tetragonal Fe2B [I4/mcm] was studied in r2SCAN, where its lattice constant a equals 5.088 Å, its lattice constant c equals 4.237 Å, its density equals 7.417 g/cm³, its mean distance to the nearest neighbour equals 2.153 Å, its shortest distance from Fe to its first shell of neighbours equals 2.170 Å and its longest distance from Fe to its first shell of neighbours equals 2.719 Å. When Fe2B (I4/mcm) is measured, a = 5.08, c = 4.25 Å (tetragonal) and the density is 7.43 g/cm³.
Within Stillinger-Weber (force field), Hg2ZnSeTe2 [#44] (-3.6% uniaxial strain along [100]) is found to have a volume of 30 Å³/atom.
Within r2SCAN, Ag2B2SSe3 [C2] is found to have a mean distance from B to its 4 nearest neighbours of 2.054 Å.
Li3Tl2Br5 [C2/m] (-0.5% biaxial strain in the (001) plane) was studied in PBEsol (remark: without LO-TO splitting), where its highest zone-center phonon equals 347 cm-1.